Calculations on SbB2As3 in Cmc21 (at 16 GPa) with DFT (PBE) yield a density of states within about 0.4 eV of the Fermi level of 0.183 states/eV per atom.

Calculations on Ge3Si in P3m1 (biaxial ε∥ = +0.75%, (0001) plane) with rev-vdW-DF2 (remark: doubtful: the gap is so narrow that the bands may be crossed or inverted) yield a calculated band gap of 0.1 eV.

Calculations on HfNbCN in C2 with DFT (PBE) yield a density of states within about 0.4 eV of the Fermi level of 0.319 states/eV per atom.

Calculations on Ag6InSn in P4/mmm (+2% (100) biaxial strain, out-of-plane dimension fixed) with LDA (VWN) (remark: doubtful) yield a density of states within about 0.2 eV of the Fermi level of 0.295 states/eV per atom.

Calculations on AlBNP in P3m1 with PET-OMat-S (machine-learned potential) yield a volume of 12 Å³/atom.

With SCAN, we obtain for TiGa3N4 in Pm-3m a calculated band gap of 0.0 eV.

With MACE-MPA-0 (machine-learned potential), we obtain for Ru6PtNi in P-6m2 an elastic constant C44 of 135.1 GPa, a Poisson's ratio (Hill average) of 0.288, a longitudinal speed of sound in a polycrystal of 6.381 km/s, a transverse speed of sound in a polycrystal of 3.484 km/s and an elastic Debye temperature of 483.7 K.

Calculations on BaCaTi2O6 in Imm2 with B3LYP yield a calculated band gap of 4.1 eV.

With revPBE, we obtain for CuAl3 in R-3m (remark: doubtful) a mean Fermi velocity of 9.103 10⁵ m/s.

Calculations on NaLiP2Se4 in Cm with PET-OMat-S (machine-learned potential) yield a volume of 23 Å³/atom.

Calculations on WMoTe4 in P-6m2 with rev-vdW-DF2 yield a lattice constant a of 3.549 Å, a lattice constant c of 14.10 Å, a density of 8.529 g/cm³, a mean distance to the nearest neighbour of 2.741 Å, a shortest distance from Mo to its first shell of neighbours of 2.738 Å and a longest distance from Mo to its first shell of neighbours of 2.738 Å.

With DFT (r2SCAN), we obtain for TaNbW2C2N2 in Pmm2 (biaxial ε∥ = +1.5%, (001) plane) a calculated band gap of 0.0 eV.